crystal	system	method	remark	BE(Hf 4f7/2) relative to E_vac of the surface prior to adsorption (single-line experimental calibration) [eV]
amorphous HfO2 with a surface fluorine density of 6.7 nm⁻²	surface Hf atom (bonded to 5 O and F, and to Br of the adsorbate; 3.2 Å below the adsorbate-free surface's top heavy atom) beside reacted HBr (split into Br (on Hf) and H (on O)), adsorbed at an areal density of 0.84/nm²	r2SCAN ΔSCF on r2SCAN+rVV10 geometries	its lab check passed, but had no case like this; one small patch, and a learned potential made the glass; the surface is metastable, as it has a lower form; its calibration, in a metal, may not carry over; other products may be lower; less sure for a transition metal in a compound	22.39